Q: What does DFT (r2SCAN) give for P on C's site next to a vacancy of Si in 4H-SiC (P63mc) (4H polytype, charge -3, on the Si site with 4 C at 1.88 to 1.89 Å and the C site with 4 Si at 1.89 Å, atom: Si with 3 C at 1.88 to 1.91 Å and 1 P at 2.18 Å, 2.2 Å from the defect)?
A: The ground-state q_Bader(Si) is 2.53 e and the Bader charge difference Δq of Si (defective minus pristine crystal) is -0.20 e.

Task: estimate the r2SCAN on r2SCAN+rVV10 geometries result for a surface Si atom (bonded to 2 Si and 4 Ti, and to Si of the adsorbate; 0.1 Å above the adsorbate-free surface's top heavy atom) beside intact adsorbed Si(OEt)4 on bare TiSi2 (001) substrate (C54 phase) (adsorbed at a surface density of 0.64 × 10¹⁴ per cm²) (remark: the thin slab distorts; the surface is metastable, as it has a lower form).
Answer: ground-state partial charge on Si from Bader analysis -0.43 e and Bader charge of Si with the core hole (hole charge included) -1.14 e

Q: What does r2SCAN on r2SCAN+rVV10 geometries give for a Si atom (in H7NSi3; bonded to 3 H and N) of reacted trisilylamine (split into H8NSi3 (on Hf and O) and H (on Hf)) on bare m-HfO2(001) surface (adsorbed at a surface density of 0.95 × 10¹⁴ per cm²) (remark: the surface is metastable, as it has a lower form; other products may be lower)?
A: The ground-state partial charge on Si from Bader analysis is 2.71 e, the Bader charge of Si with the core hole (hole charge included) is 2.04 e and the change in adsorbate Bader electron population from the ground state to the core-hole state (overestimates electron transfer) is 0.16.

Q: What does r2SCAN on r2SCAN+rVV10 geometries give for a surface Si atom (bonded to 3 N, and to Br of the adsorbate; 0.4 Å above the adsorbate-free surface's top heavy atom) beside reacted HBr (split into Br (on Si) and H (on N)) on bare β-Si3N4(10-10) (coverage 0.76 per nm²) (remark: other products may be lower)?
A: The ground-state partial charge on Si from Bader analysis is 3.00 e and the Bader charge of Si with the core hole (hole charge included) is 2.67 e.

Task: estimate the r2SCAN on r2SCAN+rVV10 geometries result for a surface Si atom (bonded to Cl and 2 Si, and to O of the adsorbate; 1.8 Å below the adsorbate-free surface's top heavy atom) beside reacted H2O2 (split into H2O (with no bond to the surface) and O (on Si)) on Si(111), with one Cl on each top Si atom (coverage 0.87 per nm²) (remark: other products may be lower).
Answer: ground-state partial charge on Si from Bader analysis 1.57 e and Bader charge of Si with the core hole (hole charge included) 0.65 e

Q: What does DFT (r2SCAN) give for a pair made of substitutional nitrogen on the oxygen site and a silicon-on-hafnium antisite defect in zircon-type hafnium orthosilicate (charge -1, atom: Si with 1 N at 1.71 Å, 4 O at 1.74 to 2.06 Å and 1 Si at 2.61 Å, part of the defect)?
A: The ground-state q_Bader(Si) is 3.14 e and the Bader charge difference Δq of Si (defective minus pristine crystal) is -0.05 e.

Q: What does DFT (r2SCAN) give for a pair made of substitutional silicon on the lanthanum site and a hydrogen interstitial in hexagonal lanthana (charge 0, atom: Si with 4 O at 1.65 to 1.68 Å, part of the defect)?
A: The ground-state q_Bader(Si) is 3.15 e.

Q: What does r2SCAN on r2SCAN+rVV10 geometries give for a Si atom (bonded to 2 Cl, and to 3 Ir of the surface) of intact adsorbed SiCl2 on bare Ir(111) (coverage 0.98 per nm²) (remark: at best metastable, as a reacted form is lower)?
A: The ground-state partial charge on Si from Bader analysis is 2.16 e, the Bader charge of Si with the core hole (hole charge included) is 1.02 e and the change in adsorbate Bader electron population from the ground state to the core-hole state (overestimates electron transfer) is 1.72.

Q: What does r2SCAN on r2SCAN+rVV10 geometries give for a Si atom (in C6H16NSi; bonded to 2 H and N, and to N of the surface) of reacted SiH3(NiPr2) (split into C6H16NSi (on Ga and N) and H (on Ga)) on bare GaN(10-10) (coverage 1.01 per nm²) (remark: other products may be lower)?
A: The ground-state partial charge on Si from Bader analysis is 2.81 e, the Bader charge of Si with the core hole (hole charge included) is 2.27 e and the change in adsorbate Bader electron population from the ground state to the core-hole state (overestimates electron transfer) is 0.44.

Task: estimate the r2SCAN on r2SCAN+rVV10 geometries result for a Si atom (in SiH; bonded to H, and to 4 W of the surface) of the adsorbed product of the step SiH3* → SiH2* + H* (earlier: SiH4 dissociates at its bond to H) on bare W(110) (coverage 0.88 per nm²) (remark: the product may have lower forms).
Answer: ground-state partial charge on Si from Bader analysis 0.73 e, Bader charge of Si with the core hole (hole charge included) -0.13 e and change in adsorbate Bader electron population from the ground state to the core-hole state (overestimates electron transfer) 1.52